First-principles data

r²SCAN gives substitutional N at the O site in a-InGaZnO with In:Ga:Zn = 4:1:1 (charge -1, as a nitride ion, with N bonded to Ga at 1.87 Å, Ga at 1.88 Å, In at 2.12 Å) (remark: a learned potential made the glass) an ω_max of the defect (harmonic, host fixed) of 724 cm⁻¹ and a net atomic charge of that N from Bader analysis of -1.58 e.